Simulation summary

r²SCAN+rVV10+SOC gives CuGa4AlTe8 (No. 111) an electron effective mass of 0.33 m_e. DFT (r2SCAN) gives PBiO5 (No. 15) an electron effective mass of 1.03 m_e. DFT (PBEsol) predicts that LiAlS2 (lithium aluminum disulfide) (No. 115) (remark: doubtful) has an electron effective mass of 0.48 m_e. DFT (r2SCAN) predicts that BeSiSb2 (No. 122) has an electron effective mass of 0.31 m_e. hybrid DFT (HSE06) predicts that CuGa3P2S2 (P-4m2) has an electron effective mass of 0.18 m_e. DFT (LDA) gives ScInCl4Br2 (No. 5) an electron effective mass of 0.86 m_e. DFT (r2SCAN) predicts that LiCaP (P63/mmc) has an electron effective mass of 0.52 m_e. DFT (r2SCAN) gives BaCa4Bi2O2 (No. 25) an electron effective mass of 0.18 m_e. DFT (PBEsol) predicts that MgSnF6 (magnesium hexafluorostannate) (No. 149) has an electron effective mass of 0.61 m_e. DFT (r2SCAN) predicts that KLi2As (No. 166) has an electron effective mass of 0.24 m_e. DFT (r2SCAN) predicts that Sn2HgO2Cl2 (C2/m) has an electron effective mass of 0.63 m_e. r²SCAN+D3(BJ)-ATM gives Ir4P4TeS3 (No. 146) an electron effective mass of 0.59 m_e. WC gives Cs2SrH4 (No. 139) an electron effective mass of 0.65 m_e. DFT (PBEsol) predicts that Ca5MgSSe5 (No. 8) (remark: doubtful) has an electron effective mass of 0.39 m_e. DFT (r2SCAN) gives KNa3Pt2H4 (No. 115) an electron effective mass of 0.40 m_e. DFT (LDA) predicts that RhSc3S6 (No. 148) has an electron effective mass of 0.92 m_e. DFT (r2SCAN) gives ScAg3As2O8 (No. 12) an electron effective mass of 0.38 m_e. DFT (r2SCAN) predicts that Sr4AsBiO (No. 107) has an electron effective mass of 0.26 m_e. TASK gives Ga7P2As3Sb2 (No. 160) an electron effective mass of 0.11 m_e. r²SCAN+rVV10 predicts that YCd2BiO6 (No. 146) has an electron effective mass of 0.29 m_e. AM05 predicts that CsRbHfCl6 (No. 216) (remark: doubtful) has an electron effective mass of 1.99 m_e. PBEsol+D3 gives RbLiTeF6 (No. 149) an electron effective mass of 1.45 m_e. DFT (PBEsol) gives Cs4KRb3Te4 (No. 215) an electron effective mass of 0.31 m_e. DFT (PBEsol) predicts that BaMg2Pb3S6 (No. 12) has an electron effective mass of 0.27 m_e.